First-principles data

r²SCAN gives YFe2BC (space group Cmcm) a maximum integrated spin magnetization within an atomic sphere of 1.98 Bohr magnetons and a stabilization energy of the best altermagnetic state over the best competing magnetic state of -162 meV per magnetic atom.
r²SCAN predicts that VRuAs (space group P-62m) has a maximum integrated spin magnetization within an atomic sphere of 1.95 Bohr magnetons.